First-principles data

compound & space group & case & theory & ⟨ε$_∞$⟩ & long-wavelength index of refraction (isotropic average) & experiment \\
\hline
MgO & P3m1, no. 156 & +2.4% shear strain between [1-100] and [11-20] & r2SCAN+D4 & 2.832 & 1.683 & unstrained MgO (Fm-3m): refractive index 1.74 (at 589 nm); unstrained MgO (phase not stated): electronic permittivity 2.95 (square of refractive index, labelled sodium D line) \\